Computed values

We ran r2SCAN on r2SCAN+rVV10 geometries on a surface Ti atom (bonded to 8 Si, and to C of the adsorbate; level with the adsorbate-free surface's top heavy atom) beside reacted octafluorocyclobutane (split into F (on Ti), C4F5 (on Ti) and 2 × F (on Si and Ti)) on bare C54-TiSi2(001) (coverage 0.64 per nm²) (remark: the thin slab distorts; the surface is metastable, as it has a lower form; other products may be lower) and found that its Bader charge of Ti (ground state) is 1.40 e and its Bader charge of Ti (with the core hole, counting its charge) is 0.99 e. We ran r2SCAN on r2SCAN+rVV10 geometries on a surface Ti atom (bonded to 6 O, and to F of the adsorbate; 1.5 Å below the adsorbate-free surface's top heavy atom) beside reacted F2 (split into 2 × F (on Ti)) on pristine anatase TiO<sub>2</sub>(101) (coverage 0.86 per nm²) (remark: other products may be lower) and found that its Bader charge of Ti (ground state) is 2.32 e and its Bader charge of Ti (with the core hole, counting its charge) is 2.11 e.